Simulation summary

At the HSEsol level, the (001) facet of orthorhombic BiF₂Cl [Cmcm] (3.6 Å thick layer) shows a VBM depth below vacuum of 9.0 eV.
According to HISS, the (100) surface of AcHO2 [P21] (4.2 Å film) has a VBM depth below vacuum of 5.9 eV.
According to rev-vdW-DF2, a two-dimensional structure of rhombohedral Bi₂CaO₄ [R3̄m] (2-layer-thick film) has a VBM depth below vacuum of 4.6 eV.
At the HISS level, a sheet of ScSiSe3 shows a VBM depth below vacuum of 7.2 eV.